We ran r²SCAN+U on Ag1 Cr1 O2 (P2/c, no. 13) and found that its rms displacement at 298 K (Ag, a) is 0.071 Å, its rms displacement at 298 K (Ag, b) is 0.094 Å, its rms displacement at 298 K (Ag, c) is 0.095 Å, its rms displacement at 298 K (Cr, a) is 0.067 Å, its rms displacement at 298 K (Cr, b) is 0.060 Å and its rms displacement at 298 K (Cr, c) is 0.059 Å.
When Ni1 O6 Ru1 Sb1 (P-31c, no. 163) is calculated with r²SCAN+U, the rms displacement at 298 K (O, c) is 0.075 Å and the rms displacement at 298 K (O, perpendicular to c) is 0.071 Å.
When Ba2Mg2CuP3 (P63/mmc) is calculated with r2SCAN meta-GGA, the rms displacement at 298 K (Ba, c) is 0.095 Å, the rms displacement at 298 K (Ba, perpendicular to c) is 0.093 Å, the rms displacement at 298 K (Mg, c) is 0.090 Å, the rms displacement at 298 K (Mg, perpendicular to c) is 0.094 Å, the rms displacement at 298 K (Cu, c) is 0.095 Å and the rms displacement at 298 K (Cu, perpendicular to c) is 0.116 Å.
We ran r2SCAN meta-GGA on In1 O12 P3 Zr2 (R-3c, no. 167) and found that its rms displacement at 298 K (In, c) is 0.188 Å, its rms displacement at 298 K (In, perpendicular to c) is 0.249 Å, its rms displacement at 298 K (Zr, c) is 0.065 Å, its rms displacement at 298 K (Zr, perpendicular to c) is 0.070 Å, its rms displacement at 298 K (P, c) is 0.074 Å and its rms displacement at 298 K (P, perpendicular to c) is 0.075 Å.
We ran r²SCAN+rVV10 on RbSmS2 (R-3m) and found that its rms displacement at 298 K (Rb, c) is 0.109 Å, its rms displacement at 298 K (Rb, perpendicular to c) is 0.129 Å, its rms displacement at 298 K (Sm, c) is 0.096 Å, its rms displacement at 298 K (Sm, perpendicular to c) is 0.083 Å, its rms displacement at 298 K (S, c) is 0.095 Å and its rms displacement at 298 K (S, perpendicular to c) is 0.093 Å.
When H4 K2 Pt1 (P4_2/mnm, no. 136) is calculated with r2SCAN meta-GGA, the rms displacement at 298 K (K, c) is 0.167 Å, the rms displacement at 298 K (K, perpendicular to c) is 0.156 Å, the rms displacement at 298 K (Pt, c) is 0.139 Å, the rms displacement at 298 K (Pt, perpendicular to c) is 0.131 Å, the rms displacement at 298 K (H, c) is 0.192 Å and the rms displacement at 298 K (H, perpendicular to c) is 0.213 Å.
When Cl1 N3 Pa2 (C2/m, no. 12) is calculated with r²SCAN+rVV10, the rms displacement at 298 K (Pa, a) is 0.079 Å, the rms displacement at 298 K (Pa, b) is 0.058 Å, the rms displacement at 298 K (Pa, c) is 0.061 Å, the rms displacement at 298 K (N, a) is 0.091 Å, the rms displacement at 298 K (N, b) is 0.081 Å and the rms displacement at 298 K (N, c) is 0.077 Å.
When MgFeSn2O6 (P1) is calculated with r²SCAN+U, the rms displacement at 298 K (Mg, a) is 0.073 Å, the rms displacement at 298 K (Mg, b) is 0.075 Å, the rms displacement at 298 K (Mg, c) is 0.075 Å, the rms displacement at 298 K (Fe, a) is 0.071 Å, the rms displacement at 298 K (Fe, b) is 0.073 Å and the rms displacement at 298 K (Fe, c) is 0.075 Å.
When Cu2 S1 Te2 Zr1 (C2/m, no. 12) is calculated with r2SCAN meta-GGA, the rms displacement at 298 K (Te, a) is 0.094 Å, the rms displacement at 298 K (Te, b) is 0.100 Å, the rms displacement at 298 K (Te, c) is 0.091 Å, the rms displacement at 298 K (S, a) is 0.101 Å, the rms displacement at 298 K (S, b) is 0.095 Å and the rms displacement at 298 K (S, c) is 0.104 Å.
When Ca1 Ir1 O6 Pt1 (P-31c, no. 163) is calculated with r2SCAN meta-GGA, the rms displacement at 298 K (Ca, c) is 0.079 Å, the rms displacement at 298 K (Ca, perpendicular to c) is 0.086 Å, the rms displacement at 298 K (Pt, c) is 0.076 Å, the rms displacement at 298 K (Pt, perpendicular to c) is 0.057 Å, the rms displacement at 298 K (Ir, c) is 0.079 Å and the rms displacement at 298 K (Ir, perpendicular to c) is 0.057 Å.
When monazite-type CaSO4 (P21/c) is calculated with r2SCAN meta-GGA, the rms displacement at 298 K (O, a) is 0.104 Å, the rms displacement at 298 K (O, b) is 0.107 Å and the rms displacement at 298 K (O, c) is 0.104 Å.
We ran r2SCAN meta-GGA on Ca2Nb2O7 (P21) and found that its rms displacement at 298 K (Ca, a) is 0.081 Å, its rms displacement at 298 K (Ca, b) is 0.083 Å, its rms displacement at 298 K (Ca, c) is 0.100 Å, its rms displacement at 298 K (Nb, a) is 0.060 Å, its rms displacement at 298 K (Nb, b) is 0.063 Å and its rms displacement at 298 K (Nb, c) is 0.064 Å.